First-principles data

Task: estimate the r2SCAN on HSE06 geometries result for bromine incorporated on the oxygen sublattice in beta-Ga2O3 [C2/m] (charge +2, spin 1/2, on the O site with 3 Ga at a mean 1.91 Å, about C1 symmetry, nucleus: Ga with 5 O at 1.90 to 2.05 Å and 1 Br at 2.64 Å, 4.91 Å from the atom with the most spin) (remark: this charge is never the stable one).
Answer: e²qQ/h for ⁶⁹Ga 16.0 MHz and ∫(ρ↑ − ρ↓) dV over the atom's Voronoi cell 0.012 electrons

Q: What does DFT-HSE06 give for a magnesium–iron defect pair (Mg(Ga)–Fe(Ga)) in wurtzite GaN (charge -1, spin 5/2, about Cs symmetry, nucleus: Ga with 4 N at 1.91 to 1.96 Å, 3.21 Å from the atom with the most spin, mean of 2 alike)?
A: The e²qQ/h for ⁶⁹Ga is -11.1 MHz, the quadrupole asymmetry parameter is 0.05, the ∫(ρ↑ − ρ↓) dV over the atom's Voronoi cell is 0.008 electrons, the s contribution to the site's PAW-sphere spin magnetisation is 0.002 electrons, the l = 1 component of the spin population in the atom's PAW sphere is 0.004 electrons and the integrated d spin density inside the atomic PAW sphere is 0.003 electrons.